Simulation summary

PBEsol predicts that Lu5YCr2O12 (P1) has a crystallographic density Dx of 8.28 g/cm^3.